DFT results

Compound	Space group	System	measured	Method	Remark	Result
Pt2TeO6	P31m, #157	-	-	DFT-r2SCAN	-	modulus of rigidity 45 GPa; Young's modulus 111 GPa
gold gallium zirconium oxide AuGaZrO4	P-1, #2	-	-	DFT-r2SCAN	-	ΔE_f -2.28 eV atom⁻¹
cyanogen chloride (CNCl)	Pmmn, #59	(010) surface	-	DFT-r2SCAN	-	E_surf 0.04 J/m2
yttrium manganese indium oxide YMnInO5	P4/nmm, #129	-	-	r²SCAN+U	-	crystallographic density D_x 5.89 g/cm^3; ΔE vs. competing phases 299 meV atom⁻¹
calcium molybdenum oxide CaMo2O4	Fd-3m, #227	-	-	r²SCAN+U	-	total magnetic moment per atom 0.00 Bohr magnetons per atom
calcium zinc iron oxide CaZn3Fe8O16	C2, #5	-	-	r²SCAN+U	-	B_0 177 GPa
copper niobium oxide Cu2NbO3	P-1, #2	-	-	DFT-r2SCAN	-	ΔE_f -1.70 eV atom⁻¹
lutetium nickel oxide LuNi7O12	Im-3, #204	(211) surface	-	DFT-r2SCAN	-	E_surf 1.54 J/m2
chromium disilicide (CrSi2)	Fddd, #70	-	CrSi2 (P6222): smallest direct gap 0.67 eV (optical absorption)	DFT-r2SCAN	-	calculated minimum direct band gap 0.58 eV
NiGe3	P-3m1	-	-	DFT-r2SCAN	-	crystallographic density D_x 6.32 g/cm^3; ΔE vs. competing phases 59 meV atom⁻¹; E_coh 4.15 eV atom⁻¹; density of states at the Fermi energy 0.19 per eV per atom
manganese cobalt germanide Mn3Co2Ge5	P21/m, #11	-	-	DFT-r2SCAN	the magnetic order is undecided	maximum magnetic moment on an individual atom 3.80 μ_B; saturation magnetization 0.66 T; unsigned degree of spin polarisation at E_F 15 %; lowest energy among non-FM spin configurations, referenced to FM -11 meV per magnetic atom
Cd6GaCr16GeAsS31	Cm, #8	-	-	DFT-r2SCAN	-	maximum magnetic moment on an individual atom 2.82 μ_B; saturation magnetization 0.52 T; lowest energy among non-FM spin configurations, referenced to FM 7 meV per magnetic atom
Te2S	Pm	-	-	r²SCAN+rVV10	-	crystallographic density D_x 5.12 g/cm^3; E_coh 2.64 eV atom⁻¹
Ba3Pb2(BO3)3Cl	C2221, #20	-	-	DFT-r2SCAN	-	total magnetic moment per atom 0.00 Bohr magnetons per atom
barium copper oxide BaCu4O5	C2/m, #12	-	-	DFT-r2SCAN	-	calculated minimum direct band gap 0.52 eV
ScSb3S6	P21/m, #11	-	-	r²SCAN+rVV10	-	crystallographic density D_x 4.00 g/cm^3; ΔE vs. competing phases 42 meV atom⁻¹; E_coh 3.86 eV atom⁻¹
Mg-Mn-Pd compound MgMn2Pd3	C2/m, #12	-	-	DFT-r2SCAN	-	maximum magnetic moment on an individual atom 4.14 μ_B; saturation magnetization 0.00 T; unsigned degree of spin polarisation at E_F 0.00 %; lowest energy among non-FM spin configurations, referenced to FM -92 meV per magnetic atom
yttrium indium nitride Y4InN5	I4/m, #87	-	-	DFT-r2SCAN	-	total magnetic moment per atom 0.00 Bohr magnetons per atom
tetragonal Rh2CoSb	-	-	-	DFT-r2SCAN	-	B_0 201 GPa
tin vanadium oxide SnVO2	P21/c, #14	-	-	PET-OMat, harmonic, on a structure that the potential relaxed and DFT didn't	-	MLIP-predicted lowest ω_opt(Γ) (< 0 if imaginary) 9 cm-1; ML-potential frequency of the top Gamma-point phonon excluding the LO shift 646 cm-1; lowest vibrational wavenumber among modes that double the unit cell (machine-learned force field, negative when imaginary) 1 cm-1; largest imaginary phonon frequency from a machine-learning potential (given as negative, 0 if none) 0 cm-1; MLIP maximum phonon frequency 655 cm-1; MLIP-predicted mean phonon wavenumber 290 cm-1
strontium lanthanum molybdenum oxide SrLa2MoO7	P21/c, #14	-	-	DFT-HSE06	-	ΔE_f -2.98 eV atom⁻¹
Hg2Te	P6/mmm	-	-	r²SCAN+rVV10	-	V/N 28.8 Å3/atom
Fe-Co-Ir-Pt compound FeCoIrPt	P42/mmc, #131	-	-	DFT-r2SCAN	-	crystallographic density D_x 15.64 g/cm^3; ΔE vs. competing phases 46 meV atom⁻¹; E_coh 5.71 eV atom⁻¹; density of states at the Fermi energy 0.46 per eV per atom
Zr2SiN4	P21/m, #11	-	-	DFT-r2SCAN	-	total magnetic moment per atom 0.00 Bohr magnetons per atom